With r2SCAN, we obtain for HfPb2GeO8 (space group Cmmm) a lowest optical phonon at the zone centre (negative if imaginary) of 70.91 cm⁻¹, a mean lattice thermal conductivity at 300 K of 10.83 W/(m K) and a mean lattice thermal conductivity at 300 K with a single isotope of each element of 10.88 W/(m K).

With HSE06, we obtain for ordered AuIn0.5Ga0.5Se2 (space group I-42m) a volume of 26.1 Å³/atom.

Calculations on In5GaP4Sb2 (space group C222) (-0.5% uniaxial strain along [010]) with MACE-MPA-0 (machine-learned potential) yield a lowest optical phonon at the zone centre (negative if imaginary) of 46.40 cm⁻¹.

With r2SCAN, we obtain for the magnesium silver antimonide MgAgSb (space group F-43m) a density of states within about 0.4 eV of the Fermi level of 0.117 states/eV per atom and a highest zone-centre vibration of the computed cell of 187.5 cm⁻¹.

Calculations on TiVSi (space group P4/nmm) with PET-OMat-S (machine-learned potential) yield an energy of formation of -0.66 eV/atom.

Calculations on WPdPt (space group Cmcm) (+1.2% biaxial strain in the (100) plane) with HSEsol yield a volume of 14.8 Å³/atom.

Calculations on Ti2Pt2GePb (space group R3m) with r2SCAN yield a hole mass (harmonic mean over directions) of 0.634 m_e.

Calculations on Mg3Hg3S4Se2 (space group P3m1) with PBEsol yield a lowest optical phonon at the zone centre (negative if imaginary) of 18.73 cm⁻¹.

Calculations on TiSi2C3 (space group P6_3mc) with WC yield a calculated band gap of 1.19 eV.

With HSE06@PBE, we obtain for Zn3SeTe2 (space group I-4m2) a calculated band gap of 1.98 eV.

With HSE06+D3(BJ), we obtain for LuBrI2 (space group P2_1/m) (-0.75% biaxial strain in the (010) plane) a calculated band gap of 3.28 eV.

Calculations on the gold copper indium oxide AuCuIn2O4 (space group P-6m2) with PBEsol yield a lowest optical phonon at the zone centre (negative if imaginary) of 35.49 cm⁻¹.